Computed values

We ran SCAN on Mg-site Ag in half-Heusler CuMgSb in F-43m (dopant: Ag, 25%) and found that its near-Fermi-level density of states (DOS, window half-width ≈ 0.4 eV) is 0.209 states/eV per atom.
When a neutral vanadium-on-Ta antisite defect (site 1 of 2) in N5NbTa2V2 in P3m1 (40-atom simulation cell) is calculated with DFT-r2SCAN, the near-Fermi-level density of states (DOS, window half-width ≈ 0.4 eV) is 0.129 states/eV per atom.
When a neutral Cu vacancy defect (next to 8 Cu and 6 Zn) in Cu4Zn3 in I4/mmm (35-atom simulation cell) is calculated with DFT-HSE06, the near-Fermi-level density of states (DOS, window half-width ≈ 0.4 eV) is 0.230 states/eV per atom.
When MnP-type NiSi in Pnma is calculated with LDA (VWN), the near-Fermi-level density of states (DOS, window half-width ≈ 0.4 eV) is 0.277 states/eV per atom.
We ran SG4 on In-site Cd (next to 2 Hg and 4 Te) in HgIn2Te2 in P-1 (site fraction 1/12) and found that its near-Fermi-level density of states (DOS, window half-width ≈ 0.4 eV) is 0.351 states/eV per atom.
We ran DFT-r2SCAN on Ta-site vanadium (site 1 of 3) in C7MoTa6 in C2/m (site fraction 1/18) and found that its near-Fermi-level density of states (DOS, window half-width ≈ 0.4 eV) is 0.328 states/eV per atom.
We ran DFT-PBEsol on a neutral Mg vacancy defect (11-fold site) in AgMg5Rh in P4/mmm (28-atom simulation cell) and found that its near-Fermi-level density of states (DOS, window half-width ≈ 0.4 eV) is 0.401 states/eV per atom.
When C3Si2Ta in Cm is calculated with r2SCAN+SOC, the near-Fermi-level density of states (DOS, window half-width ≈ 0.4 eV) is 0.250 states/eV per atom.
We ran DFT-r2SCAN on Mn2Ni5Pt in Pbam and found that its near-Fermi-level density of states (DOS, window half-width ≈ 0.4 eV) is 0.635 states/eV per atom, its spin polarisation in the vicinity of the Fermi level is -27.49 % and its maximum local spin moment is 3.713 Bohr magnetons.
When a neutral Nb-on-Ta antisite defect in NbSbTa2 in P42/mmc (32-atom simulation cell) is calculated with DFT-r2SCAN, the near-Fermi-level density of states (DOS, window half-width ≈ 0.4 eV) is 0.531 states/eV per atom.
We ran DFT-PBEsol on a neutral interstitial H atom in Al2Co2Ti in I4/mmm (25-atom simulation cell) and found that its near-Fermi-level density of states (DOS, window half-width ≈ 0.4 eV) is 0.878 states/eV per atom, its spin polarisation in the vicinity of the Fermi level is -30.49 % and its maximum local spin moment is 1.326 Bohr magnetons.
When Co-site Ni (site 1 of 2) in Al2Co2IrMn2Pt in P-4m2 (site fraction 1/8) is calculated with DFT-PBEsol, the near-Fermi-level density of states (DOS, window half-width ≈ 0.4 eV) is 0.429 states/eV per atom, the spin polarisation in the vicinity of the Fermi level is 49.83 %, the total spin moment m_s of the cell is 36.53 Bohr magnetons and the maximum local spin moment is 3.259 Bohr magnetons.
When Co substituting for Ru in LaYRuPd in F-43m (1 in 8) is calculated with MS0, the near-Fermi-level density of states (DOS, window half-width ≈ 0.4 eV) is 0.522 states/eV per atom.
When Ta2Co in I4/mcm is calculated with TM, the near-Fermi-level density of states (DOS, window half-width ≈ 0.4 eV) is 0.919 states/eV per atom.
We ran DFT-r2SCAN on Ag substituting for Nb in Nb2C in P-3m1 (1 in 18) and found that its near-Fermi-level density of states (DOS, window half-width ≈ 0.4 eV) is 0.393 states/eV per atom.
We ran r2SCAN+D3(BJ) on Pd-site Ag in Pd4Sc5Si6 in Immm (dopant: Ag, 25%) (remark: doubtful: the average over energy may be far from the value at the Fermi level itself, and can even change the other way) and found that its near-Fermi-level density of states (DOS, window half-width ≈ 0.4 eV) is 0.318 states/eV per atom.
When a neutral Hf self-interstitial in Hf5Pt3 in P63/mcm (32-atom simulation cell) is calculated with r2SCAN+SOC, the near-Fermi-level density of states (DOS, window half-width ≈ 0.4 eV) is 0.807 states/eV per atom.
We ran r2SCAN+SOC on Pt-site Re in A15 Cr3Pt (dopant: Re, 12.5%) and found that its near-Fermi-level density of states (DOS, window half-width ≈ 0.4 eV) is 1.241 states/eV per atom.
When In-site Cd in antiperovskite Co3InN (site fraction 1/7) is calculated with DFT-r2SCAN, the near-Fermi-level density of states (DOS, window half-width ≈ 0.4 eV) is 0.409 states/eV per atom, the spin polarisation in the vicinity of the Fermi level is -52.87 %, the total spin moment m_s of the cell is 23.63 Bohr magnetons and the maximum local spin moment is 1.166 Bohr magnetons.
We ran N12 on W-site Bi in Fe4MnW in F-43m (site fraction 1/4) and found that its near-Fermi-level density of states (DOS, window half-width ≈ 0.4 eV) is 1.207 states/eV per atom, its spin polarisation in the vicinity of the Fermi level is -11.67 %, its total spin moment m_s of the cell is 35.96 Bohr magnetons and its maximum local spin moment is 2.880 Bohr magnetons.
When Ga-site Hg in GaMg3 in Pmmn (site fraction 1/8) is calculated with r2SCAN+D3(BJ)-ATM, the near-Fermi-level density of states (DOS, window half-width ≈ 0.4 eV) is 0.343 states/eV per atom.
When a neutral interstitial O atom in lacunar spinel GaNb4S8 (26-atom simulation cell) is calculated with DFT (LDA), the near-Fermi-level density of states (DOS, window half-width ≈ 0.4 eV) is 0.363 states/eV per atom.
When Al4AsN2P in R3m is calculated with v2-sregTM, the near-Fermi-level density of states (DOS, window half-width ≈ 0.4 eV) is 0.088 states/eV per atom.
We ran DFT-r2SCAN on Se substituting for O in rutile VO2 in P42/mnm (1 in 16) and found that its near-Fermi-level density of states (DOS, window half-width ≈ 0.4 eV) is 0.199 states/eV per atom, its total spin moment m_s of the cell is 8 Bohr magnetons and its maximum local spin moment is 1.138 Bohr magnetons.
When Ag2Ba5Sn in Fmmm is calculated with SOGGA11, the near-Fermi-level density of states (DOS, window half-width ≈ 0.4 eV) is 0.932 states/eV per atom.
We ran r2SCAN+rVV10 on S-site Cl (site 1 of 2) in PtS2SnTe2 in P3m1 (site fraction 1/8) and found that its near-Fermi-level density of states (DOS, window half-width ≈ 0.4 eV) is 0.350 states/eV per atom.
When C4NbTaTi2 in I4/mmm is calculated with r2SCAN-L, the near-Fermi-level density of states (DOS, window half-width ≈ 0.4 eV) is 0.302 states/eV per atom.
When a neutral Si vacancy defect (site 4 of 6) in CGe3Si6 in Imm2 (50-atom simulation cell) is calculated with DFT-HSE06 (remark: doubtful: the average over energy may be far from the value at the Fermi level itself, and can even change the other way), the near-Fermi-level density of states (DOS, window half-width ≈ 0.4 eV) is 0.023 states/eV per atom.
When TiMo3STe7 in Pm is calculated with DFT (LDA), the near-Fermi-level density of states (DOS, window half-width ≈ 0.4 eV) is 0.487 states/eV per atom.
We ran AM05 on a neutral W-on-Ru antisite defect (site 2 of 2) in Ru6VW in P-6m2 (24-atom simulation cell) and found that its near-Fermi-level density of states (DOS, window half-width ≈ 0.4 eV) is 1.001 states/eV per atom.
We ran r2SCAN+SOC on Ba4GeP in P4/mmm (remark: doubtful: the average over energy may be far from the value at the Fermi level itself, and can even change the other way) and found that its near-Fermi-level density of states (DOS, window half-width ≈ 0.4 eV) is 0.529 states/eV per atom.
When a neutral Si vacancy defect (site 2 of 3) in AlCa2Rh3Si4 in P-4m2 (30-atom simulation cell) is calculated with DFT-PBEsol, the near-Fermi-level density of states (DOS, window half-width ≈ 0.4 eV) is 0.515 states/eV per atom.